## MnCr2TiSe6 in No. 146
DFT (r2SCAN) results
a: 6.400 angstrom
c-axis lattice parameter: 17.48 angstrom
crystal density: 5.468 g/cm3
average nearest-neighbor distance: 2.540 angstrom